{"formula": "amorphous Al1O1.29N0.14 on 3C-SiC", "xc": "r2SCAN meta-GGA", "remark": "a learned potential made the glass; this method failed its lab check", "density ρ of the insulating film [g cm⁻³]": 3.122, "optical permittivity of the dielectric": 2.936}